aqueous cleavage of the Ge-N bond of Ge(OH)3-NHGeH3 (a cluster model of germanium oxynitride) by F⁻, with 3 extra explicit water molecules and 1 M etchant, via an associative route by ωB97M-V/SMD//B3LYP-D4 (remark: this method missed its lab check) -> electronic energy of the adduct (third intermediate) referenced to the infinitely separated reactants -50.5 kJ/mol, ΔEel(separated reactants → TS4, Ge–N scission) -32.5 kJ/mol, relative electronic energy of the product complex (separated reactants set to zero) -76.9 kJ/mol
cleavage of the Zr–O bond by H2O2 (O–O bond retained) in water for the Zr(OH)3-OZr(OH)3 cluster model of ZrO2, 3 extra explicit H2O, [etchant] = 1 M, incoming ligand coordinates to the metal first by ωB97M-V/SMD//B3LYP-D4 (remark: this method missed its lab check; includes the metal's uptake of water; the metal may hold too few waters; forms with a further bridge, which can be much lower, were left out) -> electronic energy of the third intermediate relative to the separated reactants (with the bond whole and a new group other than water on the metal) -169.7 kJ/mol, ΔEel(separated reactants → TS4, Zr–O scission) -119.4 kJ/mol, relative electronic energy of the product complex (separated reactants set to zero) -133.5 kJ/mol
Si-N bond breaking by H2O (H3PO4-assisted, aqueous, Si3N4 cluster model Si(NH2)(OH)2-N(SiH3)2), with 3 extra explicit water molecules and 1 M etchant, via an associative route by ωB97M-V/SMD//B3LYP-D4 (remark: this method missed its lab check) -> electronic energy of the adduct (third intermediate) referenced to the infinitely separated reactants -98.0 kJ/mol, ΔEel(separated reactants → TS4, Si–N scission) -85.8 kJ/mol, relative electronic energy of the product complex (separated reactants set to zero) -97.6 kJ/mol
cleavage of the Ge–Ge bond in GeH(OH)2-GeH3 (Ge cluster model) by F⁻ in aqueous solution, with 3 extra explicit water molecules and 1 M etchant, via an associative route by ωB97M-V/SMD//B3LYP-D4 (remark: this method missed its lab check) -> electronic energy of the third intermediate relative to the separated reactants (with the bond broken and a new group on the center) 36.4 kJ/mol, ΔE_elec(separated reactants → TS4, H transfer) 55.5 kJ/mol, relative electronic energy of the product complex (separated reactants set to zero) -41.9 kJ/mol
water attack on SiF3-OH with Si–O bond rupture under aqueous conditions, 3 additional explicit water molecules, pure water, associative mechanism by ωB97M-V/SMD//B3LYP-D4 (remark: this method missed its lab check) -> electronic energy of the adduct (third intermediate) referenced to the infinitely separated reactants -42.3 kJ/mol, ΔEel(separated reactants → TS4, Si–O scission) -30.4 kJ/mol, relative electronic energy of the product complex (separated reactants set to zero) -47.8 kJ/mol
Si–N scission reaction between F⁻ and a water-solvated silicon nitride cluster (Si(NHSiH3)2F-NHSiH3), with 3 extra explicit water molecules and 1 M etchant, via an associative route by ωB97M-V/SMD//B3LYP-D4 (remark: this method missed its lab check) -> electronic energy of the adduct (third intermediate) referenced to the infinitely separated reactants -43.6 kJ/mol, electronic energy of INT4 (adduct) relative to the separated reactants -43.7 kJ/mol, ΔEel(separated reactants → TS4, Si–N scission) -40.4 kJ/mol, relative electronic energy of the product complex (separated reactants set to zero) -106.6 kJ/mol
scission of the Si-N bond of Si(NHSiH3)F2-NHSiH3 (a Si3N4 model cluster) by HF2⁻ in aqueous solution, with 3 extra explicit water molecules and 1 M etchant, via an associative route by ωB97M-V/SMD//B3LYP-D4 (remark: this method missed its lab check) -> electronic energy of the adduct (third intermediate) referenced to the infinitely separated reactants -113.7 kJ/mol, electronic energy of INT4 (adduct) relative to the separated reactants -118.1 kJ/mol, ΔEel(separated reactants → TS4, Si–N scission) -93.7 kJ/mol, relative electronic energy of the product complex (separated reactants set to zero) -147.7 kJ/mol
scission of the Si-N bond of Si(NH2)2(OH)-NHSiH3 (a Si3N4 model cluster) by HF2⁻ in aqueous solution, with 3 extra explicit water molecules and 1 M etchant, via an associative route by ωB97M-V/SMD//B3LYP-D4 (remark: this method missed its lab check) -> electronic energy of the adduct (third intermediate) referenced to the infinitely separated reactants -78.4 kJ/mol, ΔEel(separated reactants → TS4, Si–N scission) -75.1 kJ/mol, relative electronic energy of the product complex (separated reactants set to zero) -126.6 kJ/mol
aqueous cleavage of the Si-O bond of SiF2-O in the ring SiF2O(SiH2O)4 (a cluster model of SiO2) by acid hydrolysis with H3O⁺, with 3 extra explicit water molecules and 1 M etchant, via an associative route by ωB97M-V/SMD//B3LYP-D4 (remark: this method missed its lab check; probably too high, as the hydronium must stay beside the bond) -> electronic energy of the adduct (third intermediate) referenced to the infinitely separated reactants -8.2 kJ/mol, ΔEel(separated reactants → TS4, Si–O scission) -1.2 kJ/mol, relative electronic energy of the product complex (separated reactants set to zero) -23.8 kJ/mol
aqueous Si etch reaction in which water assisted by NH2(CH2)2NH2 splits the Si-Si bond of the model cluster Si(SiH3)(OH)2-SiH3, with 3 extra explicit water molecules and 1 M etchant, via an associative route by ωB97M-V/SMD//B3LYP-D4 (remark: this method missed its lab check) -> electronic energy of the third intermediate relative to the separated reactants (with the bond broken and a new group on the center) -66.2 kJ/mol, ΔE_elec(separated reactants → TS4, H transfer) -40.7 kJ/mol, relative electronic energy of the product complex (separated reactants set to zero) -164.1 kJ/mol
reaction [SiF3–OB(OH)3]⁻(aq) + OH⁻(aq) (Si–O cleavage, borosilicate glass cluster model), with 3 extra explicit water molecules and 1 M etchant, via an associative route by ωB97M-V/SMD//B3LYP-D4 (remark: this method missed its lab check; continuum solvation is poor at so high a charge) -> electronic energy of the adduct (third intermediate) referenced to the infinitely separated reactants -115.4 kJ/mol, ΔEel(separated reactants → TS4, Si–O scission) -97.5 kJ/mol, relative electronic energy of the product complex (separated reactants set to zero) -135.4 kJ/mol
the aqueous cleavage of the Si-N bond of Si(OSiH3)3-NHSiH3 (a cluster model of silicon oxynitride) by water, 3 further explicit waters, in pure water, associative path by ωB97M-V/SMD//B3LYP-D4 (remark: this method missed its lab check) -> electronic energy of the adduct (third intermediate) referenced to the infinitely separated reactants -44.6 kJ/mol, ΔEel(separated reactants → TS4, Si–N scission) -35.9 kJ/mol, relative electronic energy of the product complex (separated reactants set to zero) -60.0 kJ/mol